Computed values

compound & symmetry & case & method & electronic DOS in a window of about ±0.4 eV centered on the Fermi energy [states/eV per atom] & spin polarization near the Fermi level [%] & net spin magnetisation per cell [μB] & max. atomic spin moment ms [μB] \\
\hline
F6TiZr & R-3m, no. 166 & point defect Nb(Zr), 1 in 4 & DFT (PBEsol) & 0.520 & 8.07 & 1.239 & 1.173 \\